Computed values

| Formula | Space group | Method | Remark | Energy relative to the P-4m2 order [meV/atom] |
|---|---|---|---|---|
| monoclinic Hg4SSe2Te | C2, No. 5 | revPBE0 | doubtful: it includes the strain energy of another functional's geometry | 0.592 |